CCSD(T)//ωB97X-D3(BJ) gives the gas-phase dissociative electron attachment e⁻ + SeMe(OtBu) → SeMe + OtBu⁻ (remark: not checked against measurements) a thermochemical threshold at 0 K of 0.50 eV.
r2SCAN molecular dynamics gives one impact of a neutral 35 eV Ar atom on bare amorphous InGaZnO4 (incident along the normal, aimed at a point 0.1 Å from the middle of the widest gap between the top atoms, on a line that passes 1.13 Å from O 1.8 Å below the top and 1.83 Å from Zn 2.4 Å below the top, slab at 0 K, depths below the host's highest atom, negative above it) (remark: one trajectory, not a mean; a learned potential made the glass) a ΔE_pot at 1 fs of -0.02 eV, a ΔE_pot at 6 fs of 0.13 eV, a ΔE_pot at 11 fs of 1.34 eV, a ΔE_pot at 16.3 fs of 5.42 eV, a ΔE_pot at 22.1 fs of 7.05 eV and a ΔE_pot at 28.5 fs of 7.89 eV.
ωB97M-V//r2SCAN+rVV10 predicts that the etch reaction CdF2(s) + H2(g) → CdHF(g) + HF(g) of solid CdF2 in Fm-3m (remark: only r2SCAN+rVV10 has a lab check's verdict) has an overall energy of reaction per atom etched of 3.10 eV.
RPBE predicts that chlorine substituted on an Si site at the coincidence interface of tetragonal MoSi2(110) with O-terminated low (α) quartz SiO2(0001) (one solute atom per 1.59 nm², matched at 9:7 surface cells, rotated by 19°, SiO2 strained by 4.4% and 4%) (remark: the same calculation in r2SCAN missed its lab check; an idealized interface, with no sites tried inside the SiO2; the partner has distorted; the fracture surfaces are metastable; the conductor would break within itself first; the bare oxygen-rich face may have a lower form) has a free-surface minus interface segregation energy per solute atom (Rice-Wang, negative = embrittling), with the solute on the MoSi2 fracture surface of -2.26 eV.
TASK gives a Ga vacancy near the interface of Si3N4 on the polar faces of Al0.25Ga0.75N (5.8 Å into the Al0.25Ga0.75N from interface 1, the metal face, (0001), of Al0.25Ga0.75N against Si3N4, at a site bonded to 4 N) (remark: one site in one model; the defect moves or rebonds away from this site; the same calculation in HSE06 missed its lab check) a Fermi level position above the Al0.25Ga0.75N VBM where the stable charge state changes between +3 and 0 of 0.30 eV.
DD-r2SCAN gives the S–vacancy complex (S_O–Va_O) in β-Ga2O3 in C2/m (on the O site with 3 Ga neighbours at a mean 1.91 Å and the O site with 3 Ga neighbours at a mean 1.91 Å, net spin 0 μB at charge +2 and 1 μB at charge +1, in a metastable form at charge +2) (remark: one charge is never the lowest (negative U); one vibration describes it poorly; the host also self-traps holes; such values missed their lab check) an emission FWHM at 0 K for hole capture in charge state +1 of 0.48 eV.
HSE06 predicts that an In atom occupying a Ti lattice site in rutile (TiO2) (with the pure elements as reservoirs) (remark: a hybrid suits this metal reservoir poorly; not checked against measurements) has a formation energy in the +1 charge state with the Fermi level at the valence band maximum of 6.44 eV.
r2SCAN+rVV10 gives a free-standing Hf0.5Zr0.5O2 slab (parent phase: tetragonal P42/nmc, orientation: (100), cation layers: 8) (indexed on a 3.6 × 3.6 × 5.2 Å cell, Hf and Zr in alternate planes, with 3 HF taken up on each face per 37 Å² cell) (remark: not checked against measurements; it may have no barrier to the lower form; sensitive to the arrangement of H; only metastable) an average cation–OH bond length for OH coordinated to 3 cations on the lower-vacuum-level face of 2.27 Å, an average Bader charge of OH bridging 3 cations on the termination with the lower vacuum level of -0.67 e, an average bond length of 1-fold cation-coordinated H2O at the termination with the lower vacuum level of 2.17 Å and a ⟨q_Bader⟩ for H2O coordinated by 1 cation on the lower-E_vac surface of 0.06 e.
harmonic transition-state theory on RPBE//rev-vdW-DF2 gives the reaction MoBr4* + SiI3* → MoBr3* + SiBrI3* on Si-terminated hexagonal MoSi2(10-11) (remark: the surface itself rearranges; an adsorbate has partly split; close to its periodic image, so may depend on the cell's size; the path's real top is probably higher; only an estimate, as no saddle converged; further bonds break past the saddle) a log10 k_fwd (s⁻¹ per site, unit coverages) at 200 °C of 4.1, a log10 k_fwd (s⁻¹ per site, unit coverages) at 300 °C of 5.6 and a log10 k_fwd (s⁻¹ per site, unit coverages) at 400 °C of 6.7.
RPBE on r2SCAN geometries predicts that Ni diffusing by the vacancy mechanism in hexagonal MoP in P-6m2 (on P's site, paired with a vacancy of P) (remark: the same calculation in r2SCAN missed its lab check; an upper bound) has an Ea for diffusion at constant cv of 1.72 eV.
r2SCAN+rVV10//rev-vdW-DF2 gives the reaction AlFI* → AlF* + I* on Al-terminated Ni2Al3(10-11) (remark: this method puts whole depositions too far uphill) a reaction energy E_rxn, non-interacting separate adsorbates of -0.65 eV.
RPBE//rev-vdW-DF2 gives SiOC(CH3)(CHC(CH3)(O)) adsorbed on the Rh(100) surface (remark: the same calculation in rev-vdW-DF2 missed its lab check) a formation energy relative to CH4(g), H2O(g), SiH4(g) and H2(g) of 4.35 eV.
BEEF-vdW on rescaled rev-vdW-DF2 geometries predicts that F out-diffusion at the Cu(111) surface (the most weakly bound atom of an adsorbed layer of 5.9 F atoms/nm² (3 per cell), with the others left on the surface, from its most stable site 2.15 to 4.3 Å deep to that up to 2.15 Å deep) (remark: not checked against measurements; a host atom moved far off its site; metastable, as a structure with a displaced host atom lies lower; a lower minimum on the inner side makes the barrier from there higher; the saddle leads to a state with a displaced host atom; not the effective barrier, as the route passes a lower minimum that would trap the atom) has an ETS − EIS without zero-point energy of 0.00 eV.
r2SCAN+rVV10 predicts that N2H4 on hydroxylated wz-ZnO(0001) with 5.6 nm⁻² bridging OH (coverage 0.92 per nm², intact) (remark: the slab has an unscreened polarization field; a bond of the surface opens) has a net charge of the adsorbed species by Bader partitioning of 0.12 e and an adsorption-induced change in vacuum level, ΔE_vac of 0.25 eV.
TASK predicts that an O vacancy near the interface of SiO2 on relaxed Si0.25Ge0.75(001) (4.0 Å into the amorphous SiO2 from interface 1, at a site bonded to 2 Si) (remark: one site in one model; not converged with the cell's size; the same calculation in HSE06 missed its lab check) has an effective correlation energy U_eff at charge state +1 of -2.10 eV.
RPBE on r2SCAN geometries gives a Sc atom occupying a Ta lattice site in hexagonal AlTa2C in P6_3/mmc (remark: not checked against measurements) a heat of solution of scandium (references: bulk Sc and bulk Ta) of -0.40 eV.
r2SCAN molecular dynamics predicts that the recoil ejection of OSiF2(OH) from the surface of rearranged form of amorphous SiO2 with free OH, then modified (added HF: 5.5 per nm²) (kick along the outward normal to the group OSiF2(OH) as a whole, which has 1 O-Si bond to the surface and whose O lies 2.54 Å below the highest atom, 1.45 nm² cell at 0 K, one trajectory after a recoil of 14.4 eV) (remark: a learned potential made the glass) has a ΔE_pot at 134.36 fs of 8.86 eV, a ΔE_pot at 166.43 fs of 9.54 eV and a ΔE_pot at 203.07 fs of 9.88 eV.
r2SCAN+rVV10 predicts that a bilayer of ZrSSe (Se-Zr-S from the bottom) on ZrSSe (S-Zr-Se from the bottom) in AbC AcB stacking (sites lettered from the bottom, anions in capitals) (remark: not checked against measurements) has a Γ-point valence band edge referenced to the upper vacuum level of -6.129 eV, a contribution of layer 1 from the bottom to the valence band maximum of 76 %, a contribution of layer 2 from the bottom to the valence band maximum of 24 %, a conduction band edge at M with respect to the vacuum level above the slab of -5.136 eV, a fraction of the CBM state localized on layer 1 from the bottom of 1 % and a fraction of the CBM state localized on layer 2 from the bottom of 99 %.
LAK on r2SCAN geometries predicts that a Ga atom (bonded to 4 O; 3.05 Å from the defect) at an O vacancy (charge +2; the missing O was bonded to 1 Ga and 3 Zn; nearest metals Zn at 2.5 Å, Zn at 2.7 Å, Zn at 2.8 Å, Zn at 2.9 Å and Ga at 3.0 Å) in amorphous Ga-Zn-O with Ga:Zn = 1:2 (remark: such values missed their lab check; a learned potential made the glass; includes a lasting rearrangement of the glass) has a C_Q(⁷¹Ga) of 18.0 MHz.
rev-vdW-DF2 predicts that the Hf(HF)NF3 adsorbate on the Hf/N-terminated HfN(100) facet has an intramolecular Hf–N bond length of the adsorbed species of 1.88 Å.
r2SCAN with HSE06 band edges + a polaron self-interaction correction predicts that Ca on Sc's site in cubic Sc2O3 in Ia-3 (on the 8a site with 6 O neighbours at a mean 2.12 Å, in the growth that favours it most, with chemical potentials relative to the elements of -5.43 eV for Ca and -8.01 eV for Sc) (remark: not checked against measurements) has a formation energy in the 0 charge state with the Fermi level at the valence band maximum of 1.92 eV.
PBEsol on HSE06 geometries gives a Si atom occupying a P lattice site in GaP (charge 0, spin 1/2, about Cs symmetry, nucleus: Si with 4 Ga at 2.36 to 2.45 Å, part of the defect and with the most spin) (remark: probably depends on the cell's size; sensitive to the k-mesh) an integrated spin magnetization in the atom's Voronoi volume of 0.126 electrons.
HSE06 on r2SCAN geometries predicts that Pd dissolved interstitially in amorphous silicon nitride SiN:H with 20% H (Fermi level at mid-gap) (remark: not checked against measurements; the glass is a bond-switching model; the guest binds to a flaw of the glass in some cells) has an equilibrium charge state of 0.00 e.
HSE06 gives F on O's site in amorphous Ga-Zn oxide (Ga:Zn = 1:1) (mean over sites) (remark: a learned potential made the glass; not checked against measurements; some of its traps are shallow in r2SCAN, and may ionise in a larger cell) a charge-state transition level (+/-) under the CBM of -0.21 eV.